| Compound | Space group | Case | Theory | Result |
|---|---|---|---|---|
| Rh3Te4 | C2/m | - | optB86b-vdW | average volume per atom 22.0 Å3/atom |
| monoclinic NiCo₂O₆ | C2/m, #12 | - | r²SCAN+U | maximum on-site magnetic moment 1.02 μB; volume magnetization μ0M 0.00 T; lowest energy among non-FM spin configurations, referenced to FM -17 meV per magnetic atom |
| rhombohedral NiPdCl₆ | R3̄, #148 | - | r²SCAN+rVV10 | net magnetic moment μ 0.00 μ_B/atom |
| NaZnN | Cmme | species: H2O | r²SCAN | −ΔE_rxn for H₂O uptake 2.96 eV per molecule; first-step H₂O uptake by mass 2.6 % |